Computed values

We ran DFT-HSE06 on BaCrPO6 in P312 and found that its computed band gap Eg is 2.0 eV.
When HfIr in P4/mmm is calculated with BLYP, the V/N is 18 Å³ per atom.
We ran PET-MAD-S 1.6 (machine-learned potential) on Cd4Sb2S in #139 and found that its E_f is 0.0 eV per atom.
We ran HSE12s on Y4Sb3S in #25 and found that its computed band gap Eg is 0.0 eV.
We ran DFT-r2SCAN on InGaAl8As4P6 in #6 (-0.75% (001) biaxial strain) and found that its computed band gap Eg is 1.6 eV.
We ran DFT-PBEsol on W2MoRh in #166 (remark: without LO-TO splitting) and found that its highest optical phonon frequency at Γ is 227 cm⁻¹.
We ran DFT-PBEsol on NbVB2 in #38 and found that its computed band gap Eg is 0.0 eV.
When C4Si in R3m is calculated with PET-MAD-S 1.6+D3(BJ) (machine-learned potential), the V/N is 7 Å³ per atom.
We ran DFT (LDA) on NiPS3 in #12 (+1% uniaxial deformation along [100]) and found that its magnetization M is 0.0 μ_B/atom.
When Ce2GeCl2 in P-3m1 (at 4 GPa) is calculated with r2SCAN+D3(BJ), the DOS near EF (about ±0.2 eV) is 3.467 states/eV per atom, the spin polarisation of the electronic states near the Fermi level is 93.27 % and the largest atomic spin magnetic moment is 0.762 μB.
When Ge2HgS2Te in #164 (at a pressure of 1.5 GPa) is calculated with optB86b-vdW, the DOS near EF (about ±0.2 eV) is 0.194 states/eV per atom.
We ran PET-MAD-S 1.6+D3(BJ) (machine-learned potential) on Sc2H2ClBr3 in #156 (remark: without LO-TO splitting) and found that its highest optical phonon frequency at Γ is 1111 cm⁻¹.
When Na2ZnF4 in #139 is calculated with DFT-PBEsol, the electron effective mass is 0.52 m_0.
We ran r2SCAN+D3(BJ) on C5H10N2Se2 in #15 (using the C5H10N2S2 cell parameters) and found that its computed band gap Eg is 2.8 eV.
We ran vdW-DF3-opt1 on Ta5Nb in #164 (-1.5% uniaxial deformation along [0001]) and found that its DOS near EF (about ±0.2 eV) is 1.320 states/eV per atom.
We ran DFT-PBEsol on HgFeRh4Al2 in #123 and found that its transverse wave speed cT in a polycrystalline solid is 2.732 km s⁻¹ and its θD from the mean sound velocity is 378.1 K.